The Au–F complex (Au_Si–F_i) in Si (charge -1, C1 but nearly Cs symmetry, local vibrational mode: the only one, mainly a stretch of Si-F) was studied in r2SCAN, where its vibrational frequency in the harmonic approximation equals 787 1/cm, its harmonic mode frequency ω (64-site supercell, Brillouin zone sampled at one point) equals 782 1/cm and its harmonic vibrational frequency with silicon-30 substituted for silicon-28 at a site 1.63 Å from the defect's fluorine atom equals 778 1/cm.
A Fe dopant on an Al site in alpha-Al2O3 [R-3c, No. 167] (lowest-energy structure taken separately for each charge) was studied in r2SCAN (remark: the supercell may bias an open shell's anisotropy; not checked against measurements), where its lowest of the three principal elastic dipole components, charge +1, Fermi level pinned to the VBM (positive = lattice dilation) equals -2.5 eV, its intermediate principal component of the defect elastic dipole in charge state +1, Fermi energy at the valence-band maximum, positive for a defect that expands the host equals -1.2 eV and its highest principal component of the elastic dipole tensor, P_max (charge state +1, Fermi level at the valence band maximum, positive for expansion of the host) equals 6.7 eV.
Within LDA, wz-AlN with a cation-site Sc concentration of 16.7% ((0001) monodomain film, in-plane biaxial strain +1%, a single quasi-random Al40Sc8N48 configuration) (remark: not checked against measurements) is found to have a piezoelectric tensor component e33 of 2.50 C/m², a piezoelectric tensor component e31 of -0.72 C/m², a piezoelectric tensor component e15 of -0.25 C/m² and an effective piezoelectric stress coefficient e31,f of a clamped film of -2.08 C/m².
Within r2SCAN, an O atom (bonded to 1 In and 2 Ga; 3.00 Å from the defect) at an O vacancy holding one H (charge -1; as H on metal; the missing O was bonded to 1 Ga and 2 Zn; nearest metals Ga at 1.5 Å, Zn at 1.7 Å, Zn at 1.8 Å, Zn at 2.7 Å and Ga at 3.3 Å) in amorphous InGaZnO_x (In/Ga/Zn molar ratio 1/3/6) (remark: not checked against measurements; a learned potential made the glass; metals trap two of the electrons, and in HSE06 such forms are almost never as stable as charge +1; without the cell's charged background, about 0.2 eV higher per unit of positive charge; with the core hole its sign may differ) is found to have an initial-state O 1s binding energy relative to the average for oxygen in the defect-free film of 0.25 eV and an O 1s binding energy shift in the initial-state approximation, relative to the same atom without the defect of -0.30 eV.
Within r2SCAN, an O atom (bonded to 3 In; 2.26 Å from the defect) at an O vacancy (charge +2; the missing O was bonded to 3 In and 1 Zn; nearest metals In at 2.4 Å, In at 2.4 Å, In at 2.5 Å, Zn at 2.5 Å and Zn at 3.2 Å) in amorphous In-Ga-Zn oxide (In:Ga:Zn = 4:1:1) (remark: such values missed their lab check; a learned potential made the glass) is found to have a C_Q (e²qQ/h) of ¹⁷O of 4.42 MHz and an asymmetry η_Q of the quadrupole coupling tensor of 0.37.
The reaction AlH* + 2 F* → Al vacancy + AlHF2(g) at a top Al atom (originally bonded to 5 F) on (11-20) surface of α-AlF3 (surface area of 1.39 nm² per cell) was studied in ωB97M-V//r²SCAN+rVV10 (remark: not checked against measurements), where its energy cost of releasing the etch product from the surface into the gas phase equals 3.92 eV.
gaseous InMe2(NEt2) (name: (diethylamido)dimethylindium) was studied in ωB97M-V//ωB97X-D3(BJ), where its root-mean-square orbital radius r_rms of the excess electron (relaxed anion) equals 2.4 Å.
fluorinated rutile TiO2(110), with 5.2 terminal F and 5.2 bridging F per nm² was studied in r²SCAN+rVV10 (remark: this level lies at the slab's back; the surface is metastable, as it has a lower form; a thin slab's edges, which may be those of its other face), where its valence band maximum relative to vacuum equals -9.07 eV and its conduction band minimum relative to the vacuum level equals -6.97 eV.